First-principles data

[DSH] Mo₃WS₆Te₂ (space group P3m1, No. 156): theoretical widest band gap in the vicinity of the Fermi level = 0.805 eV, theoretical electronic gap between occupied and empty levels = 0.805 eV
[PBEsol] cotunnite-type europous chloride, (010)-oriented surface, 4.4 Å thick: conduction band minimum below the vacuum level = 2.53 eV
[HSE06] Al₂PAs (space group Pca2₁, No. 29), S_As center, 1 of 8 replaced (remark: doubtful): theoretical widest band gap in the vicinity of the Fermi level = 0.553 eV
[LDA] Ge3As2P (space group C2/m), sheet, 1 layer: conduction band minimum below the vacuum level = 4.11 eV
[PBEsol] Ru₂ScBa₃O₉ (space group P3̄m1, No. 164), neutral v_O center (next to 1 Ru and 1 Sc), 30-atom host supercell (remark: doubtful): N(E) within ~0.4 eV of EF = 0.452 states/eV per atom, spin polarization ratio near the Fermi energy = 2.96 %, total magnetization of the cell = 4.044 Bohr magnetons, maximum site-projected spin moment = 1.128 Bohr magnetons
[N12] VRu2Zn (space group Fm-3m), neutral V vacancy, 32-atom cell, from the pure elements (remark: doubtful: it includes the strain energy of another functional's geometry): E_form = 4.09 eV
[WC] magnesium carbodiimide (MgCN₂) (space group P6₃/mmc, No. 194) (remark: doubtful: it includes the strain energy of another functional's geometry): E_form = -0.71 eV atom⁻¹ [measured: MgCN2 (R-3m): formation enthalpy -60.3 kcal/mol, or -0.654 eV/atom (298 K)]
[vdW-DF2] Hf₃Mg₅ (space group P4/mmm, No. 123), Pb_Mg center (site 3 of 3), 1 of 20 replaced (remark: doubtful): substitution energy E_sub = 0.10 eV